First-principles data

[r2SCAN+rVV10] Chevrel-phase NdMo6Se8: theoretical density = 7.25 g/cm3, energy above the convex hull of competing phases = -1 meV/atom, density of states at the Fermi level = 0.51 per eV per atom
[r2SCAN+U] CuV2(PO4)3 in R-3c, no. 167: theoretical density = 3.46 g/cm3, energy above the convex hull of competing phases = 24 meV/atom
[DFT-r2SCAN] Li3MgZn in Cmcm: theoretical density = 2.06 g/cm3, energy above the convex hull of competing phases = 36 meV/atom, cohesive energy of the solid = 1.65 eV per atom, density of states at the Fermi level = 0.37 per eV per atom
[DFT-r2SCAN] Nb in Im-3m, no. 229: theoretical density = 8.57 g/cm3, energy above the convex hull of competing phases = 0 meV/atom, cohesive energy of the solid = 6.43 eV per atom, density of states at the Fermi level = 1.42 per eV per atom; vs measured: density = 8.57 g/cm³ (bc cubic, 293 K), cohesive energy = 7.57 eV per atom (tabulated as surface binding energy, taken equal to cohesive energy)